Simulation summary

Crystal; Symmetry; System; Theory; Remark; Result
Cd4Hg2STe5; P3m1; +1% biaxial strain in the (0001) plane; HSE06 hybrid DFT; -; volume 34 Å³/atom
cubic ordered Hf0.5Ti0.5Ru; Fm-3m; -; PBEsol+SOC; doubtful; mean Fermi velocity 4.648 10⁵ m/s
rhombohedral TlSe3Cl; R3m; -; DFT (PBEsol); -; energy of formation -0.1 eV/atom
monoclinic PbBrI; C2/m; -; HSE06 hybrid DFT; -; theoretical smallest direct gap 3.180 eV
monoclinic Pb3CdTe4; C2/m; -; PET-OMAD-S (machine-learned potential); -; bulk modulus 43 GPa
ScZrRuIr; F-43m; -; r2SCAN meta-GGA; without LO-TO splitting; top optical phonon 262 cm-1
trigonal Hg6SeTe5; P3m1; -; PBEsol+D3; -; theoretical band gap 0.0 eV
rhombohedral KSr4; R-3m; -; r2SCAN+SOC; -; energy of formation 0.1 eV/atom
cubic V4FeW3; Im-3m; [110], [001] shear strain component = +3.6%; WC; -; theoretical band gap 0.0 eV
orthorhombic Al3N2P; Imm2; ε_biax = -0.8% in the (001) plane; r2SCAN meta-GGA; doubtful: the gap is so narrow that the bands may be crossed or inverted; theoretical smallest direct gap 0.023 eV
cubic LiScAuAl; F-43m; -; rev-vdW-DF2; -; lowest optical phonon at the zone centre (negative if imaginary) 169.3 cm⁻¹
Cd5ZnSeS3Te2; Cm; -1% biaxial strain in the (010) plane; Stillinger-Weber (force field); without LO-TO splitting; top optical phonon 409 cm-1